{"formula": "Y2Mo2O7", "sg": "Fd-3m", "case": "at 15 GPa", "xc": "PBEsol", "electronic density of states near the Fermi level (within about 0.4 eV) [states/eV per atom]": 0.334, "spin polarization near the Fermi level [%]": 64.00, "maximum local spin moment [Bohr magnetons]": 1.650}
{"formula": "Sr2Ni3O5", "sg": "#71", "xc": "MACE-MPA-0 (machine-learned potential)", "remark": "without LO-TO splitting", "highest phonon wavenumber at q = 0 (without LO–TO splitting) [1/cm]": 453}
{"formula": "BaPbGe2O6", "sg": "#225", "xc": "WC", "polycrystalline longitudinal sound velocity [km/s]": 6.290, "S-wave velocity of the polycrystalline material [km/s]": 3.767, "θD from elastic constants [K]": 546.2}
{"formula": "ordered ZnSe0.2Te0.8", "sg": "#82", "xc": "HSE06", "onset energy of strong light absorption (abs. coeff. 10/μm) [eV]": 3.315, "reflectance R at λ = 589 nm [%]": 23.35, "real part of the complex refractive index at 589 nm": 2.870, "extinction coefficient κ (λ = 589 nm)": 0.007, "real part of the complex refractive index at 193 nm": 1.740, "extinction coefficient κ (λ = 193 nm)": 2.199}